Simulation summary

formula; space group; system; theory; result
Br1 Cl4 Y1; No. 11; -; r²SCAN+rVV10; "ρ 3.37 g/cc; energy relative to the most stable decomposition products 9 meV/atom; cohesive energy of the solid 3.68 eV atom⁻¹"
As1 In3 Te3; No. 160; temperature: 300, bands: hse06, carriers: holes, doping: 19; strained cells' stresses (r²SCAN+rVV10); longitudinal modulus CL as entered in AMSET 57 GPa